Computed values

1. otherwise hydrogen-covered silicon (001)-(2×1) surface with SB steps in the nonrebonded configuration, reaction GaCl3(g) → GaCl2* + Cl* (dissociative adsorption) at two neighbouring atoms of a step's edge (bare Si and bare Si), 4.73 nm² surface cell: r2SCAN+rVV10 d_Ga-Si (new bond, final state) 2.40 Å, d_Cl-Si (new bond, final state) 2.08 Å